DFT results

crystal & system & method & remark & result \\
\hline
bare TiN(100) & surface Ti atom (bonded to 5 N, and to Al of the adsorbate; 0.1 Å below the adsorbate-free surface's top heavy atom) beside the adsorbed product of the step AlEt3 → AlEt2* + Et*, coverage 0.86 per nm² & RPBE ΔSCF on r2SCAN+rVV10 geometries & its lab check passed, but had no case like this; its calibration, in a metal, may not carry over; the product may have lower forms & Ti 2p3/2 binding energy (referenced to the Fermi level, calibrated to one measured line) 454.62 eV \\
bare Mo(110) slab & Ti atom (bonded to 4 O) of intact adsorbed Ti(OiPr)4, surface coverage 0.65 nm⁻² & PBEsol ΔSCF on r2SCAN+rVV10 geometries & its lab check passed, but had no case like this; its calibration, in a metal, may not carry over; less sure for a transition metal in a compound & Ti 2p3/2 binding energy (referenced to the Fermi level, calibrated to one measured line) 455.40 eV \\
fluorinated anatase TiO2(101), with 5.2 terminal F and 5.2 bridging F per nm² & surface Ti atom (bonded to 2 F and 4 O, and to O of the adsorbate; 1.5 Å below the adsorbate-free surface's top heavy atom) beside intact adsorbed acetic acid, coverage 0.86 per nm² & HSE06 ΔSCF on r2SCAN+rVV10 geometries & its lab check passed, but had no case like this; its calibration, in a metal, may not carry over; functionals disagree widely; less sure for a transition metal in a compound & Ti 2p3/2 BE (vs. E$_{vac}$ of the adsorbate-free surface, one-point calibration to experiment) 466.39 eV \\
pristine p(2×2)-reconstructed Ge(100) with buckled dimers & Ti atom (bonded to 4 N, and to Ge of the surface) of intact adsorbed Ti(NMe2)4, surface coverage 0.78 nm⁻² & r2SCAN ΔSCF on r2SCAN+rVV10 geometries & its lab check passed, but had no case like this; its calibration, in a metal, may not carry over; less sure, as electrons probably drifted into a level that the hole pulls down; less sure for a transition metal in a compound & Ti 2p3/2 BE (vs. E$_{vac}$ of the adsorbate-free surface, one-point calibration to experiment) 460.54 eV \\
bare C54-phase TiSi$_{2}$(001) & surface Ti atom (bonded to 8 Si, and to F of the adsorbate; level with the adsorbate-free surface's top heavy atom) beside intact adsorbed CF3, surface coverage 0.64 nm⁻² & r2SCAN ΔSCF on r2SCAN+rVV10 geometries & its lab check passed, but had no case like this; the thin slab distorts; the surface is metastable, as it has a lower form; its calibration, in a metal, may not carry over & Ti 2p3/2 binding energy (referenced to the Fermi level, calibrated to one measured line) 453.95 eV \\
β-phase Ga$_{2}$O$_{3}$ (010) facet with a hydroxyl layer of 5.8 terminally bound and 5.8 bridge-bonded OH per nm² & Ti atom (in Cl3Ti; bonded to 3 Cl, and to 3 O of the surface) of the adsorbed product of the step O-H* + TiCl4 → O-TiCl3* + HCl, surface coverage 0.73 nm⁻² & HSE06 ΔSCF on r2SCAN+rVV10 geometries & its lab check passed, but had no case like this; its calibration, in a metal, may not carry over; the product may have lower forms; less sure, as electrons probably drifted into a level that the hole pulls down; less sure for a transition metal in a compound & Ti 2p3/2 BE (vs. E$_{vac}$ of the adsorbate-free surface, one-point calibration to experiment) 463.71 eV \\
metal-insulator-metal stack (monoclinic HfO$_{2}$(001), Ti$_{3}$AlC(001) electrodes) & Ti atom (bonded to 1 C at 2.13 Å, 4 Al at 2.68 to 3.00 Å and 1 Hf at 3.19 Å; 2.9 Å from the defect's centre; in the electrode's outer plane) at F on O's site (2.7 Å into the monoclinic HfO2(001) from the electrode's outer plane) in a stack & LAK ΔSCF on r2SCAN geometries & atoms' shifts narrowly missed their lab check; one small model of the interface; atoms move off their sites; the stack's own moments are left out & Ti 2p3/2 BE (vs. E$_{F}$, calibrated to one measured line) 454.31 eV; Ti 2p XPS chemical shift from the mean line of the electrode interior in the defect-free stack 0.20 eV \\
bare Ti(0001) & surface Ti atom (bonded to H and 9 Ti; 0.1 Å below the adsorbate-free surface's top heavy atom; one of 3 alike) beside reacted SiMe2(NMe2)2 (split into C4H10NSi (on Ti), 2 × H (on Ti) and C2H6N (on Ti)), coverage 0.84 per nm² & r2SCAN ΔSCF on r2SCAN+rVV10 geometries & its lab check passed, but had no case like this; other products may be lower & Ti 2p3/2 binding energy (referenced to the Fermi level, calibrated to one measured line) 453.64 eV; ΔE$_{B}$(Ti 2p3/2) relative to the substrate line -0.09 eV; ΔBE_initial(Ti 2p3/2) vs. substrate peak 0.01 eV; final-state component of the Ti 2p3/2 CLS (referenced to the substrate line) -0.10 eV \\
bare Ir(111) & Ti atom (bonded to 4 Br, and to 4 Ir of the surface) of intact adsorbed TiBr4, coverage 0.98 per nm² & RPBE ΔSCF on r2SCAN+rVV10 geometries & its lab check passed, but had no case like this; its calibration, in a metal, may not carry over; less sure for a transition metal in a compound & Ti 2p3/2 binding energy (referenced to the Fermi level, calibrated to one measured line) 454.99 eV \\
0.5 ML O(3-fold hollow)/W(110)-(2×1) & Ti atom (in C6H18N3Ti; bonded to 3 N, and to 2 O of the surface) of the adsorbed product of the step Ti(NMe2)4 → Ti(NMe2)3* + NMe2*, surface coverage 0.88 nm⁻² & PBEsol ΔSCF on r2SCAN+rVV10 geometries & its lab check passed, but had no case like this; its calibration, in a metal, may not carry over; the product may have lower forms; less sure for a transition metal in a compound & Ti 2p3/2 binding energy (referenced to the Fermi level, calibrated to one measured line) 455.16 eV \\
Si$_{0.5}$Ge$_{0.5}$(100)-2×1 with 1 ML of H (one on every dimer atom) & Ti atom (in Cl3Ti; bonded to 3 Cl, and to Si of the surface) of the adsorbed product of the step Si-H* + TiCl4 → Si-TiCl3* + HCl, surface coverage 0.82 nm⁻² & HSE06 ΔSCF on r2SCAN+rVV10 geometries & its lab check passed, but had no case like this; one random arrangement of the alloy; its calibration, in a metal, may not carry over; the product may have lower forms; less sure, as electrons probably drifted into a level that the hole pulls down; less sure for a transition metal in a compound & Ti 2p3/2 BE (vs. E$_{vac}$ of the adsorbate-free surface, one-point calibration to experiment) 460.77 eV \\
monoclinic ZrO$_{2}$(010) sandwiched between TiN(001) electrodes with an excess of 5.5 O atoms/nm² & Ti atom (bonded to 5 N at 1.96 to 2.16 Å and 1 O at 2.16 Å; bonded to the added O; 2.2 Å into the electrode from the electrode's other outer plane) at O on N's site (4.3 Å into the electrode from the electrode's outer plane) in a stack & LAK ΔSCF on r2SCAN geometries & atoms' shifts narrowly missed their lab check; one small model of the interface & Ti 2p3/2 BE (vs. E$_{F}$, calibrated to one measured line) 455.23 eV; Ti 2p XPS chemical shift from the mean line of the electrode interior in the defect-free stack 0.32 eV \\